crystal	space group	case	method	result
realgar (As₄S₄)	No. 14	Ga incorporated on the As sublattice	the study of a defect (r²SCAN+rVV10, along one configuration coordinate)	full width at half height of the defect luminescence band at room temperature 0.36 eV; HR factor of the defect 32.2
Cd₂Zn₂TeSe₃	No. 5	Cu incorporated on the Cd sublattice	the study of a defect (r²SCAN+rVV10, along one configuration coordinate)	full width at half height of the defect luminescence band at room temperature 0.23 eV; HR factor of the defect 9.3
ZnInGaO₄	No. 160	Cr incorporated on the Ga sublattice	the study of a defect (r²SCAN, along one configuration coordinate)	full width at half height of the defect luminescence band at room temperature 0.65 eV; HR factor of the defect 14.4
Mg₄CdSe₅	No. 156	P incorporated on the Se sublattice	the study of a defect (r²SCAN+rVV10, along one configuration coordinate)	full width at half height of the defect luminescence band at room temperature 0.34 eV; HR factor of the defect 11.5
monoclinic ZrO₂	-	Sc incorporated on the Zr sublattice	the study of a defect (r²SCAN, along one configuration coordinate)	full width at half height of the defect luminescence band at room temperature 0.63 eV; HR factor of the defect 19.3
rhombohedral C60 polymer (C)	-	substitutional Rh	the study of a defect (r²SCAN+rVV10, along one configuration coordinate)	full width at half height of the defect luminescence band at room temperature 0.15 eV
Bi₁₂SnO₂₀	No. 197	Al incorporated on the Bi sublattice	the study of a defect (r²SCAN, along one configuration coordinate)	full width at half height of the defect luminescence band at room temperature 0.59 eV; HR factor of the defect 30.5
Pb₅Zr₃Ti₂O₁₅	No. 8	C incorporated on the O sublattice	the study of a defect (r²SCAN, along one configuration coordinate)	full width at half height of the defect luminescence band at room temperature 0.54 eV; HR factor of the defect 15.5
Ge4SeS3	P-1	Sn on Se's site	the study of a defect (r²SCAN+rVV10, along one configuration coordinate)	full width at half height of the defect luminescence band at room temperature 0.25 eV; HR factor of the defect 11.4
Bi₂₄V₂O₄₁	No. 16	Ti incorporated on the vanadium sublattice	the study of a defect (r²SCAN, along one configuration coordinate)	full width at half height of the defect luminescence band at room temperature 0.56 eV; HR factor of the defect 16.9
ScAl3N4	Cm	Cu on Al's site	the study of a defect (r²SCAN, along one configuration coordinate)	full width at half height of the defect luminescence band at room temperature 0.46 eV; HR factor of the defect 5.6
SrBi2O4	C2/m	Co on Bi's site	the study of a defect (r²SCAN+rVV10, along one configuration coordinate)	full width at half height of the defect luminescence band at room temperature 0.62 eV; HR factor of the defect 19.7